Calculated properties

YPdGa in Pnma by DFT (PBEsol) => volume 19.1 Å³/atom
NaMg4Ag5 in P4/mmm by r2SCAN meta-GGA => volume 18.8 Å³/atom
Ga5As3Te3 in Pmm2 by rev-vdW-DF2 => net magnetic moment 0.00 μB/atom
Cu2Mg(PO4)2 in P1 by r²SCAN+U => largest atomic moment 0.76 μB, magnetisation 0.00 T, lead of parallel spins over the best other order -4 meV per magnetic atom
Gd2Ni7 in R-3m by r2SCAN meta-GGA => net magnetic moment 1.39 μB/atom; vs experimental value: Gd2Ni7 (phase not stated): saturation moment per atom = 1.406 μB
TbMn4Si2 in Cmmm, (061) surface by r2SCAN meta-GGA => work function 3.76 eV
Zr3SnO8 in P1 by HSE06 hybrid DFT => calculated least direct gap 5.14 eV
pseudocubic Si3P4 in P-43m by HSE06, on the structure from r²SCAN, of the electrons alone, at long wavelengths => birefringence in HSE06 0.000, refractive index in HSE06 3.276